Simulation summary

We ran B2GP-PLYP-D3(BJ)//ωB97X-D3(BJ) on gaseous Ni(NH2)2⁺ (doublet, cation of: diamidonickel) (remark: a ground state's spin is unsure) and found that its ΔE_elec (quartet − doublet) is -0.61 eV.